## tetragonal LiCoAs in P4/nmm
DFT-PBE results
calculated VBM–CBM gap: 0.00 eV

## CuFeCl6 in R3
r2SCAN+U results
magnetic moment: 0.00 μB/atom

## tetragonal Na2PdGeO4 in P4/nmm, non-spin-polarized
DFT-r2SCAN results
bulk modulus B: 88 GPa

## C14 NbCo2 in P63/mmc
DFT-r2SCAN results
highest magnetic moment on any atom: 1.82 μB
J_s: 1.13 T
magnitude of the spin polarization at the Fermi level: 45 %
energy gain of the FM state over the most stable alternative spin configuration: 27 meV per magnetic atom

## monoclinic Cs3(OH)3·2H2O in Cm
r2SCAN+rVV10 results
cell volume per atom: 13.9 Å³/atom

## C15 Laves phase CeIr2, non-spin-polarized
DFT-PBE results
ρ: 15.73 g/cm^3
E_coh: 7.12 eV atom⁻¹
N(E_F): 1.82 per eV per atom

## YPaPt2 in Amm2
DFT-r2SCAN results
ρ: 13.36 g/cm^3
energy relative to competing phases: -30 meV per atom
E_coh: 6.67 eV atom⁻¹
N(E_F): 0.72 per eV per atom

## rhombohedral BeGeF4 in R3
HSE06+D3 results
cell volume per atom: 17.0 Å³/atom

## triclinic ordered ReTe0.5Se1.5 in P-1
DFT-HSE06 results
calculated min. direct gap: 1.49 eV

## orthorhombic Ca2AgO3 in Immm
DFT-r2SCAN results
formation energy: -2.13 eV atom⁻¹

## monoclinic LiLaP2 in P21/m
DFT-r2SCAN results
magnetic moment: 0.00 μB/atom

## tetragonal MnNi2Pd in P4/mmm
r2SCAN+rVV10 results
highest magnetic moment on any atom: 3.77 μB
J_s: 1.29 T
magnitude of the spin polarization at the Fermi level: 39 %
energy gain of the FM state over the most stable alternative spin configuration: 111 meV per magnetic atom

## tetragonal Ca2Cu4Si3P in P4mm
DFT-r2SCAN results
magnetic moment: 0.00 μB/atom

## hexagonal SrRh6Sb4 in P-6m2
DFT-r2SCAN results
ρ: 9.76 g/cm^3
E_coh: 4.66 eV atom⁻¹
N(E_F): 0.53 per eV per atom

## orthorhombic BaNi6Sb2 in Cmcm
DFT-r2SCAN results
cell volume per atom: 17.1 Å³/atom

## trigonal BaHg2As2 in P-3m1
DFT-PBE results
formation energy: -0.46 eV atom⁻¹